compound, space group, functional, result
Pb6CdSe7, I4/mmm, PBE0+SOC, calculated Eg^dir 1.040 eV
CoPdNi2, R3m, PET-OMat-S (machine-learned potential), elastic constant C44 66.12 GPa; Poisson's ratio from the Hill-averaged bulk and shear moduli 0.313; longitudinal wave velocity of the polycrystalline aggregate 5.517 km s⁻¹; aggregate shear-wave velocity VS 2.876 km s⁻¹; Debye characteristic temperature from elastic data 417.4 K